{"formula": "PtSnTe4", "case": "ultrathin sheet", "xc": "r2SCAN meta-GGA", "electron affinity (EA) [eV]": 4.80}